DFT-r2SCAN predicts that Rh1 Ti2 Zr1 (space group Immm, No. 71) has a net magnetic moment of 0.00 μB per atom.
DFT-r2SCAN predicts that O6 Sn2 Ti1 (space group P4₂/mnm, No. 136) has a distance to the next valence band of 0.33 eV.